HSE06 run on Pb₃Zn₂S₂Se₃ [R3m, no. 160], on the lattice of Pb3Sn2S2Se3 finished: calculated band gap = 0.94 eV
SevenNet-0 (machine-learned potential) run on CdSiF₆ [R3̄, no. 148], -1% biaxial strain in the (10-10) plane finished: strain energy Es = 0.570 meV/atom, mean in-plane stress σ∥ (positive = tensile) = -0.667 GPa
r2SCAN+rVV10 run on CdSnSSe [P6̄m2, no. 187] (remark: doubtful: the gap is so narrow that the bands may be inverted) finished: average electron effective mass = 0.10 m₀
PBEsol run on Mg3Nb2O8 [R-3m] finished: average electronic part of the relative permittivity = 3.596, orientationally averaged refractive index in the long-wavelength limit = 1.896, ne − no = 0.040
SCAN run on B8 barium monoxide finished: atomic volume = 20.4 Å^3/atom
r²SCAN run on MgPtP [P-6m2] finished: E_f = -0.73 eV/atom
evGW0@r2SCAN run on Sr₂Ca₂Bi₂S [I4/mmm, no. 139], -4.5% uniaxial strain along [001] finished: calculated minimum direct band gap = 1.274 eV
PBEsol run on CuPN2 [I-42d], -3.6% uniaxial strain along [001], other dimensions held finished: minimum optical phonon frequency ω_min at the Γ point (imaginary modes negative) = 117.8 cm⁻¹, average electronic part of the relative permittivity = 6.799, orientationally averaged refractive index in the long-wavelength limit = 2.608, ne − no = -0.062
r²SCAN run on In₄Bi₃Sb [P4̄3m, no. 215] finished: mass per unit volume = 6.652 g/cm³, average nearest-neighbor distance ⟨dNN⟩ = 2.884 Å, cell length a = 6.706 Å, mean Sb–neighbor distance (4 nearest neighbors) = 2.864 Å, mean Bi–neighbor distance (4 nearest neighbors) = 2.917 Å
HSE06 run on barium hexafluoropalladate [Fm3̄m, no. 225] finished: E_f = -2.44 eV/atom
optB88-vdW+U run on Be₂Zn₃CdSe₂Te₄ [C2, no. 5], +2% uniaxial strain along [100] finished: calculated band gap = 1.29 eV
PET-OMAD-S (machine-learned potential) run on W5NbRh2 [P-4m2] finished: atomic volume = 15.4 Å^3/atom
r2SCAN+SOC run on Ti₂In [Cmcm, no. 63] finished: atomic volume = 18.4 Å^3/atom
HSE06 run on Na2B2ZrO6 [R-3m] finished: E_f = -2.71 eV/atom
r²SCAN run on Na2CaSnSTe3 [Cm] finished: ε(0) = 6.9
PET-MAD-S 1.6+D3(BJ) (machine-learned potential) run on KLiAgVTe₄ [I4̄, no. 82] finished: elastic stiffness coefficient c44 = 8.60 GPa, ν_VRH = 0.337, longitudinal wave velocity of the polycrystalline aggregate = 2.747 km/s, transverse wave speed cT in a polycrystalline solid = 1.361 km/s, Debye characteristic temperature from elastic data = 144.2 K
PBEsol run on In₃Ga₂AlP₂As₄ [P1, no. 1] finished: E_f = -0.27 eV/atom
r²SCAN run on Zr₂RuHg [P4/mmm, no. 123], on the lattice of Zr2RuZn finished: calculated band gap = 0.00 eV
PBEsol run on RbIrTe₂ [P6₃/mmc, no. 194] finished: bulk elastic modulus = 48 GPa
M11 run on RbP₃ [I4/mcm, no. 140] finished: calculated band gap = 5.82 eV
HISS run on anti-CdI2-type dititanium oxide [P3̄m1, no. 164], +2% uniaxial strain along [1-100] finished: minimum optical phonon frequency ω_min at the Γ point (imaginary modes negative) = 193.3 cm⁻¹
PBEsol run on Sc2RuPd [P4/mmm] finished: atomic volume = 16.5 Å^3/atom
HSE06+D3(BJ) run on VReS₃Se [P3m1, no. 156] (remark: doubtful: a missing or small moment may come from starting with too little spin, or none) finished: minimum optical phonon frequency ω_min at the Γ point (imaginary modes negative) = 51.62 cm⁻¹
r2SCAN+D3(BJ) run on lanthanum triiodide [Cmcm, no. 63] finished: E_f = -2.06 eV/atom [experiment: formation enthalpy = -167.4 kcal/mol, or -1.815 eV/atom (298 K)]
TPSS run on Y₂SiAlC [P4/mmm, no. 123], on the lattice of Y2GaAlC finished: DOS within ~0.2 eV of EF = 0.499 states/eV per atom
SevenNet-0 (machine-learned potential) run on KMgCuS₂ [P2/c, no. 13] finished: E_f = -1.01 eV/atom
PBEsol run on Nb₂TiNi [P4mm, no. 99] finished: atomic volume = 15.5 Å^3/atom
r²SCAN run on HgZrPd [P4/nmm] finished: bulk elastic modulus = 91 GPa
AM05 run on antiperovskite Ba₃SnO finished: E_f = -1.54 eV/atom
r²SCAN run on half-Heusler NbRuSb, -3.6% biaxial strain in the (001) plane, other dimensions held finished: strain energy Es = 73.55 meV/atom, mean in-plane stress σ∥ (positive = tensile) = -17.89 GPa
r²SCAN run on zinc-blende ZnS [F-43m], +1% biaxial strain in the (110) plane finished: strain energy Es = 1.647 meV/atom, mean in-plane stress σ∥ (positive = tensile) = 1.452 GPa
evGW0@PBEsol run on InNbO₃ [P4mm, no. 99] finished: calculated band gap = 2.83 eV